Q: What does HSE06 hybrid DFT give for the point defect N_i⁰ in zirconium palladium silicide ZrPd2Si2 (I4/mmm) (calculated in a cell of 25 atoms)?
A: The density of states within about 0.4 eV of the Fermi level is 0.337 states/eV per atom.